DFT results

Q: What does r²SCAN+rVV10 give for monoclinic Sn$_2$HgBr$_4$ in Cc, no. 9?
A: The energy above hull (E$_{hull}$) is 81 meV per atom, the atomization energy per atom is 2.58 eV per atom, the volumetric mass density is 5.25 g/cc and the energy of formation including the spin-orbit interaction is -0.614 eV per atom.